DFT results

Formula; Space group; System; Method; Net spin on the atom (in its Voronoi cell) [electrons]; Net s spin on the atom (in its PAW sphere) [electrons]; Net p spin on the atom (in its PAW sphere) [electrons]; Net d spin on the atom (in its PAW sphere) [electrons]
Si2N2O; Cmc21; vanadium (V, which isn't a vacancy) on Si's site, charge 0, spin 1/2, about C1 symmetry, nucleus: V with 1 O at 1.75 Å and 3 N at 1.84 to 1.85 Å, part of the defect and with the most spin; DFT-HSE06; 0.960; 0.007; 0.007; 0.946